1. amorphous HfO2 with 6.7 OH/nm², reaction O-H* + HfCl4 → O-HfCl3* + HCl at a full inhibitor layer of 1-hexyne (bound by BuCCH + OH* → C6H9* + H2O; 5.0 per nm²), less one molecule per cell,, 1.19 nm² supercell, gas pressure 10 Pa: transition-state theory on ωB97M-V//r2SCAN+rVV10 (remark: not checked against measurements; from a constrained structure, not a true saddle; one patch of a glass that a learned potential made; the separated products may be too high; the true top may be higher; with estimated vibrations) log10 of the net rate per site in s⁻¹, ignoring competing reactions (150 °C) 4.1, log10 of the net rate per site in s⁻¹, ignoring competing reactions (250 °C) 3.8, log10 of the net rate per site in s⁻¹, ignoring competing reactions (350 °C) 3.2
2. clean (111) facet of Cu, reaction Hf(OiPr)4 → C12H27HfO4* + H* (by C-H scission; Hf(OiPr)4 = tetraisopropoxohafnium) at a full inhibitor layer of acetic acid (bound by AcOH → C2H3O2* + ½ H2; 6.7 per nm²), cell footprint 1.48 nm²: rev-vdW-DF2//r2SCAN+rVV10 (remark: not checked against measurements; the inhibitors move aside, over an unknown barrier) transition-state energy (relative to the separated reactants) 2.32 eV, activation barrier (from the adsorbed state) 3.00 eV, shift of the transition-state energy by the inhibitor (inhibited less uninhibited surface, each at its best site) 2.72 eV
3. bare Ru(0001), bis(hexafluoroacetylacetonato)copper adsorbed, 1.57 nm² cell: transition-state theory on optB88-vdW//r2SCAN+rVV10 (remark: not checked against measurements; crowded by its periodic images; the adsorbed molecule has a nearly broken bond) Arrhenius activation energy of molecular desorption (250 °C) 4.70 eV, log10 of the rate constant of molecular desorption in s⁻¹ (150 °C) -34.3, log10 of the rate constant of molecular desorption in s⁻¹ (250 °C) -23.6, log10 of the rate constant of molecular desorption in s⁻¹ (350 °C) -16.3, log10 of the rate constant of molecular desorption in s⁻¹ (450 °C) -11.1
4. clean (110) facet of W, reaction [C2H5O]* + HfCl4 → Cl* + [C2H5O]HfCl3 at a full inhibitor layer of (3-aminopropyl)triethoxysilane (bound by APTES → SiC7H18NO2* + C2H5O*; 1.3 per nm²), cell footprint 1.48 nm²: r2SCAN+rVV10 (remark: the reference layer relaxed to a lower form) Bader charge of the reacting W atom at the transition state 0.00 e, Bader charge of the reacting O atom at the transition state -1.20 e, Bader charge of the reacting Hf atom at the transition state 2.37 e, Bader charge of the reacting Cl atom at the transition state -0.67 e
5. clean (100)-oriented TiN surface, reaction [CH3O3S]* + Ru(tmm)(CO)3 → [CH3O3S]Ru(tmm)(CO)2* + CO (Ru(tmm)(CO)3 = tricarbonyl(trimethylenemethane)ruthenium) at a full inhibitor layer of methanesulfonic acid (bound by MeSO3H → CH3SO3* + ½ H2; 5.6 per nm²), less one molecule per cell,, cell footprint 1.78 nm²: r2SCAN+rVV10 (remark: not checked against measurements; from a constrained structure, not a true saddle; its electronic state is in doubt) transition-state energy (relative to the separated reactants) 1.23 eV, activation barrier (from the adsorbed state) 2.05 eV
6. amorphous SiO2 with 4.1 OH/nm², Co(CO)3(NO) adsorbed on a full inhibitor layer of (dimethylamino)trimethylsilane (bound by SiMe3(NMe2) + H* → SiC3H9* + C2H7N; 2.8 per nm²), 1.45 nm² supercell, gas pressure 10 Pa: transition-state theory on r2SCAN+rVV10 (remark: not checked against measurements; one patch of a glass that a learned potential made; the slab has a lower form; with estimated vibrations) log10 of the equilibrium fractional coverage by the intact molecule, ignoring reactions (250 °C) -9.0
7. bare c-TaN(100) (distorted), reaction HfCl4 → HfCl3* + Cl* at a full inhibitor layer of bis(dimethylamino)dimethylsilane (bound by SiMe2(NMe2)2 → SiC4H12N* + C2H6N*; 1.3 per nm²), cell footprint 1.54 nm²: r2SCAN+rVV10 (remark: the ideal slab's distortion is peculiar to this cell) reacting Hf-Cl distance at the transition state 3.77 Å, reacting Hf-N distance at the transition state 2.03 Å, reacting Cl-Ta distance at the transition state 3.03 Å
8. hydroxylated (0001) face of hexagonal La2O3 at an areal OH density of 10.0 nm⁻², reaction MoO2Cl2 → MoO2Cl* + Cl* at a full inhibitor layer of aniline (bound by aniline + OH* → C6H6N* + H2O; 3.3 per nm²), cell footprint 1.20 nm²: optB88-vdW//r2SCAN+rVV10 (remark: not checked against measurements; from a constrained structure, not a true saddle; the constraint may raise the top; the slab has a lower form; the surface has many forms, and lower ones may exist) transition-state energy (relative to the separated reactants) 0.12 eV, activation barrier (from the adsorbed state) 1.00 eV, shift of the transition-state energy by the inhibitor (inhibited less uninhibited surface, each at its best site) 2.95 eV
9. amorphous MoO3 with 4.1 OH per nm² (a model of molybdenum's native oxide), carrying the product of O-H* + Ru(acac)2(CO)2 → O-Ru(acac)(CO)2* + Hacac, reaction Ru(acac)(CO)2* + H2 → RuH(CO)2* + Hacac, 1.46 nm² supercell, gas pressure 10 Pa: transition-state theory on optB88-vdW//r2SCAN+rVV10 (remark: not checked against measurements; one patch of a glass that a learned potential made; the precursor's own reaction is doubtful) Arrhenius activation energy of desorption of the gaseous product (250 °C) 1.16 eV, log10 of the rate constant of desorption of the gaseous product in s⁻¹ (250 °C) 6.8
10. amorphous WO3 with 4.1 OH per nm² (a model of tungsten's native oxide), reaction [C4H9O3P]H* + MoO2Cl2 → [C4H9O3P]MoO2Cl* + HCl at a full inhibitor layer of butylphosphonic acid (bound by BuPO3H2 + OH* → PC4H10O3* + H2O; 1.4 per nm²), 1.46 nm² cell: HSE06-D3(BJ)//r2SCAN+rVV10 (remark: not checked against measurements; one patch of a glass that a learned potential made) transition-state energy (relative to the separated reactants) -0.23 eV, activation barrier (from the adsorbed state) 0.59 eV, reaction energy (from the separated reactants to the adsorbed products) -0.52 eV, reaction energy (from the separated reactants to the separated products) -0.25 eV
11. clean (0001) facet of Co, reaction CoCp2 → Co(C5H5)* + C5H5* (CoCp2 = bis(cyclopentadienyl)cobalt) at a full inhibitor layer of acetic acid (bound by AcOH → C2H3O2* + ½ H2; 6.8 per nm²), less one molecule per cell,, 1.47 nm² supercell, gas pressure 10 Pa: transition-state theory on r2SCAN+rVV10 (remark: not checked against measurements; a structure isn't fully relaxed; from a constrained structure, not a true saddle; its electronic state is in doubt; the inhibitors move aside, over an unknown barrier; with estimated vibrations) log10 of the prefactor of the reaction from the adsorbed state in s⁻¹ (250 °C) 11.2, log10 of the rate constant of the reaction from the adsorbed state in s⁻¹ (250 °C) -26.7
12. hydrogen-passivated Si0.5Ge0.5(100)-(2×1) surface with a single H on every dimer atom, reaction Ru(dmbd)(CO)3 → Ru(dmbd)(CO)2* + CO (Ru(dmbd)(CO)3 = tricarbonyl(2,3-dimethylbutadiene)ruthenium), 1.22 nm² supercell, gas pressure 10 Pa: transition-state theory on optB88-vdW//r2SCAN+rVV10 (remark: not checked against measurements; one random arrangement of the alloy; with estimated vibrations) Arrhenius activation energy of desorption of the gaseous product (250 °C) 0.11 eV, log10 of the rate constant of desorption of the gaseous product in s⁻¹ (250 °C) 11.4